When an In atom (bonded to 6 O; 3.52 Å from the defect) at interstitial H (charge -1; as H on metal; nearest metals In at 1.8 Å, Zn at 1.9 Å, Ga at 2.3 Å, In at 2.6 Å and In at 3.5 Å) in amorphous In-Ga-Zn-O (In:Ga:Zn = 2:3:1) is calculated with HSE06 on r²SCAN geometries (remark: such values missed their lab check, which had only other elements; a learned potential made the glass; usually not the lowest form at this charge; includes a lasting rearrangement of the glass), the quadrupole coupling C_Q of ¹¹⁵In is 259 MHz.
When an In atom (bonded to 6 O at 2.09 to 2.45 Å) in amorphous InZnO_x (In/Zn = 5/1) (melt-quench model no. 3, without defects) is calculated with r2SCAN meta-GGA (remark: such values missed their lab check, which had only other elements; a learned potential made the glass), the quadrupole coupling C_Q of ¹¹⁵In is -313 MHz and the field-gradient asymmetry η is 0.40.
When an In atom (bonded to 5 O; 3.84 Å from the defect) at an O vacancy (charge +2; the missing O was bonded to 1 In and 2 Ga; nearest metals In at 2.1 Å, Ga at 2.2 Å, Ga at 2.4 Å, Ga at 3.0 Å and Ga at 3.7 Å) in amorphous InGaO_x (In/Ga = 1/2) is calculated with HSE06 on r²SCAN geometries (remark: such values missed their lab check, which had only other elements; a learned potential made the glass; includes a lasting rearrangement of the glass), the quadrupole coupling C_Q of ¹¹⁵In is 194 MHz.
We ran r2SCAN meta-GGA on an In atom (bonded to 5 O at 2.04 to 2.26 Å) in amorphous In-Ga-Zn-O (In:Ga:Zn = 2:1:3) (melt-quench model no. 5, without defects) (remark: such values missed their lab check, which had only other elements; a learned potential made the glass) and found that its quadrupole coupling C_Q of ¹¹⁵In is 272 MHz and its field-gradient asymmetry η is 0.74.
We ran HSE06 on r²SCAN geometries on an In atom (bonded to 5 O; 3.52 Å from the defect) at interstitial H (charge -1; as a hydroxyl; nearest metals Zn at 2.5 Å, Zn at 2.6 Å, Zn at 2.7 Å, Zn at 2.8 Å and Zn at 2.9 Å) in amorphous InZnO_x (In/Zn = 1/2) (remark: such values missed their lab check, which had only other elements; a learned potential made the glass; it may ionize in a larger cell; metals trap two of the electrons, and in HSE06 such forms are almost never as stable as charge +1; includes a lasting rearrangement of the glass) and found that its quadrupole coupling C_Q of ¹¹⁵In is 177 MHz.
We ran LAK on r²SCAN geometries on an In atom (bonded to 5 O; 2.97 Å from the defect) at interstitial H (charge +1; as a hydroxyl; nearest metals Ga at 2.3 Å, Zn at 2.3 Å, Zn at 2.7 Å, Ga at 2.8 Å and In at 3.0 Å) in a-InGaZnO₄ (low density, 5.53 g/cc) (remark: such values missed their lab check, which had only other elements; a learned potential made the glass) and found that its quadrupole coupling C_Q of ¹¹⁵In is -49 MHz.
When an In atom (bonded to 6 O; to 5 O without the defect; 2.59 Å from the defect) at interstitial H (charge -1; as a hydroxyl; nearest metals In at 2.5 Å, In at 2.6 Å, Ga at 2.6 Å, In at 2.6 Å and In at 2.8 Å) in amorphous In-Ga-Zn-O (In:Ga:Zn = 3:2:1) is calculated with HSE06 on r²SCAN geometries (remark: such values missed their lab check, which had only other elements; a learned potential made the glass; it may ionize in a larger cell; metals trap two of the electrons, and in HSE06 such forms are almost never as stable as charge +1), the quadrupole coupling C_Q of ¹¹⁵In is 222 MHz.
We ran HSE06 on r²SCAN geometries on an In atom (bonded to 4 O at 1.98 to 2.05 Å) in amorphous InGaO_x (In/Ga = 2/1) (melt-quench model no. 6, without defects) (remark: such values missed their lab check, which had only other elements; a learned potential made the glass; the sign means little, as η is near 1) and found that its quadrupole coupling C_Q of ¹¹⁵In is 214 MHz.
When an In atom (bonded to 5 O at 2.11 to 2.20 Å) in amorphous InZnO_x (In/Zn = 1/3) (melt-quench model no. 6, without defects) is calculated with HSE06 on r²SCAN geometries (remark: such values missed their lab check, which had only other elements; a learned potential made the glass), the quadrupole coupling C_Q of ¹¹⁵In is 179 MHz.
We ran r2SCAN meta-GGA on an In atom (bonded to 6 O at 2.08 to 2.23 Å) in amorphous In-Ga-Zn-O (In:Ga:Zn = 4:1:1) (melt-quench model no. 5, without defects) (remark: such values missed their lab check, which had only other elements; a learned potential made the glass) and found that its quadrupole coupling C_Q of ¹¹⁵In is 180 MHz and its field-gradient asymmetry η is 0.48.
We ran HSE06 on r²SCAN geometries on an In atom (with a share of the trapped electrons; neighbours O at 2.14, 2.14, 2.22 and 2.52 Å; nearest metal Zn at 2.61 Å; 2.33 Å from the defect) at an O vacancy holding one H (charge -1; as H on metal; the missing O was bonded to 3 In; nearest metals In at 2.1 Å, In at 2.2 Å, In at 2.3 Å, Zn at 3.1 Å and Zn at 3.2 Å) in amorphous InZnO_x (In/Zn = 1/1) (remark: such values missed their lab check, which had only other elements; a learned potential made the glass; it may ionize in a larger cell; metals trap two of the electrons, and in HSE06 such forms are almost never as stable as charge +1) and found that its quadrupole coupling C_Q of ¹¹⁵In is -330 MHz and its field-gradient asymmetry η is 0.65.
We ran LAK on r²SCAN geometries on an In atom (bonded to 5 O and 1 H; to 5 O without the defect; 2.07 Å from the defect) at interstitial H (charge -1; as H on metal; nearest metals In at 2.0 Å, In at 2.1 Å, In at 2.1 Å, In at 2.4 Å and In at 4.0 Å) in amorphous In-Ga oxide (In:Ga = 3:1) (remark: such values missed their lab check, which had only other elements; a learned potential made the glass; usually not the lowest form at this charge) and found that its quadrupole coupling C_Q of ¹¹⁵In is -248 MHz.